DFT results

Crystal, Symmetry, Theory, V/N [Å3/atom]
HfZr2N2, No. 10, PET-MAD-S 1.6 (machine-learned potential), 14.4
GaAl3, No. 11, PET-OMat-S (machine-learned potential), 16.9
Ga2NP, No. 160, PET-MAD-S 1.6 (machine-learned potential), 15.6
Cs2AgInClF5, I4mm, r²SCAN, 20.6
HfTe2, No. 164, PBE+D3(BJ), 28.6
Sn2SSe3, No. 7, rev-vdW-DF2, 25.5
Re2RuPtSi2, No. 31, SevenNet-0 (machine-learned potential), 14.1
In3Al3P3SbAs2, No. 157, PET-OMat-S (machine-learned potential), 25.9